Simulation summary

Formula; Space group; System; Functional; Remark; Result
Ti2NiLi5; No. 139; with the lattice vectors of Ti2NiZn5; GGA-PBEsol; -; DOS near EF (about ±0.2 eV) 0.932 states/eV per atom
VCrIr6; P4/mmm; -; GGA-PBEsol; -; "DOS near EF (about ±0.2 eV) 0.721 states/eV per atom; spin polarisation near the Fermi level 37.71 %; max. atomic spin moment ms 1.531 μB; MAE (positive for easy axis) -0.145 meV/atom; magneto-crystalline anisotropy energy (MAE) per volume (positive values favour an easy axis) -1.705 MJ/m³; orbital contribution to the magnetic moment of the most magnetic element 0.024 μB"
Ge2Ga2S5; No. 164; under biaxial strain of -3.6% in the (0001) plane; SCAN; -; DOS near EF (about ±0.2 eV) 0.137 states/eV per atom
AgInSe2; No. 166; -; GGA-PBEsol; -; "DOS near EF (about ±0.2 eV) 0.374 states/eV per atom; Fermi-surface average of vF 4.676 10⁵ m/s; Voigt–Reuss–Hill shear modulus 18.96 GPa; E_Hill 52.42 GPa; c11 112.7 GPa; c12 55.63 GPa"
FeCo2Ni; No. 123; -; PBEsol+SOC; -; "DOS near EF (about ±0.2 eV) 0.943 states/eV per atom; max. atomic spin moment ms 2.598 μB; magnitude of the largest atomic orbital magnetic moment 0.073 μB"
Sc2Nb2Fe2SiGe3; No. 8; +1.5% biaxial (100) strain at constant perpendicular cell length; r²SCAN; -; "DOS near EF (about ±0.2 eV) 0.654 states/eV per atom; strain-induced change in total energy 7.302 meV/atom; direction-averaged in-plane stress σip (positive for tension) 4.726 GPa"
SrNi2Ga2; I4/mmm; on the lattice of SrNi2Si2; LDA; -; DOS near EF (about ±0.2 eV) 0.700 states/eV per atom
Au2CuGe4; R-3m; -; HSE; -; DOS near EF (about ±0.2 eV) 0.359 states/eV per atom
SrAu4Sb4; No. 87; -; GGA-PBEsol; doubtful: the cell's symmetry or starting geometry may have kept it from a lower structure; DOS near EF (about ±0.2 eV) 0.323 states/eV per atom
Cu2HgGeSe3Te; No. 8; -; GGA-PBEsol; -; DOS near EF (about ±0.2 eV) 0.065 states/eV per atom
Ti4PbSb; No. 187; -; MS2; -; DOS near EF (about ±0.2 eV) 1.123 states/eV per atom
CuCo2IO6; No. 146; -; BEEF-vdW; -; "DOS near EF (about ±0.2 eV) 0.634 states/eV per atom; spin polarisation near the Fermi level -76.71 %; max. atomic spin moment ms 2.508 μB"